Calculated properties

MoCl5 adsorbed on HfO₂ (amorphous, 6.7 surface F per nm²) (lateral cell area: 1.19 nm²) was studied in transition-state theory on rev-vdW-DF2//r²SCAN+rVV10 (remark: not checked against measurements; one patch of a glass that a learned potential made; the slab has a lower form), where its molecular desorption activation energy from the local Arrhenius slope at 250 °C equals 1.23 eV, its 150 °C rate constant for desorption as the intact molecule, as log10(k/s⁻¹) equals 3.2, its 250 °C rate constant for desorption as the intact molecule, as log10(k/s⁻¹) equals 6.0, its 350 °C rate constant for desorption as the intact molecule, as log10(k/s⁻¹) equals 7.9 and its 450 °C rate constant for desorption as the intact molecule, as log10(k/s⁻¹) equals 9.2.
Within transition-state theory on ωB97M-V//r²SCAN+rVV10, HfCl4 adsorbed on a full inhibitor layer of phenylphosphonic acid (bound by PhPO3H2 + OH* → PC6H6O3* + H2O; 3.4 per nm²), less one molecule per cell, on amorphous SiO2 with 4.1 OH per nm² (1.45 nm² cell) (remark: not checked against measurements; one patch of a glass that a learned potential made; the slab has a lower form; with estimated vibrations) is found to have a molecular desorption activation energy from the local Arrhenius slope at 250 °C of 2.01 eV, a 150 °C rate constant for desorption as the intact molecule, as log10(k/s⁻¹) of -5.9, a 250 °C rate constant for desorption as the intact molecule, as log10(k/s⁻¹) of -1.3 and a 350 °C rate constant for desorption as the intact molecule, as log10(k/s⁻¹) of 1.8.
Within transition-state theory on optB88-vdW//r²SCAN+rVV10, MoO2Cl2 adsorbed on a full inhibitor layer of isopropanol (bound by iPrOH → C3H7O* + ½ H2; 5.0 per nm²) on clean TiN(100) (lateral cell area: 1.78 nm²) (remark: not checked against measurements; its electronic state is in doubt; the adsorbed precursor is ionized, so this holds only at about one per cell; with estimated vibrations) is found to have a molecular desorption activation energy from the local Arrhenius slope at 400 °C of 0.86 eV, a 250 °C rate constant for desorption as the intact molecule, as log10(k/s⁻¹) of 8.1, a 400 °C rate constant for desorption as the intact molecule, as log10(k/s⁻¹) of 10.0 and a 550 °C rate constant for desorption as the intact molecule, as log10(k/s⁻¹) of 11.1.
Within transition-state theory on r²SCAN+rVV10, HfCl4 adsorbed on a full inhibitor layer of imidazole (bound by imidazole → C3H3N2* + ½ H2; 4.4 per nm²) on bare Ru(0001) surface (lateral cell area: 1.57 nm²) (remark: not checked against measurements; with estimated vibrations) is found to have a molecular desorption activation energy from the local Arrhenius slope at 250 °C of 1.51 eV, a log10 of the pre-exponential factor for molecular desorption in s⁻¹ at 250 °C of 17.0, a 150 °C rate constant for desorption as the intact molecule, as log10(k/s⁻¹) of -1.0, a 250 °C rate constant for desorption as the intact molecule, as log10(k/s⁻¹) of 2.5 and a 350 °C rate constant for desorption as the intact molecule, as log10(k/s⁻¹) of 4.8.
Within transition-state theory on optB88-vdW//r²SCAN+rVV10, WOCl4 adsorbed on a full inhibitor layer of butanethiol (bound by BuSH → C4H9S* + ½ H2; 6.1 per nm²) on bare W(110) surface (lateral cell area: 1.48 nm²) (remark: not checked against measurements; the adsorbed precursor is ionized, so this holds only at about one per cell; with estimated vibrations) is found to have a molecular desorption activation energy from the local Arrhenius slope at 400 °C of 1.30 eV, a 250 °C rate constant for desorption as the intact molecule, as log10(k/s⁻¹) of 4.1, a 400 °C rate constant for desorption as the intact molecule, as log10(k/s⁻¹) of 7.0 and a 550 °C rate constant for desorption as the intact molecule, as log10(k/s⁻¹) of 8.7.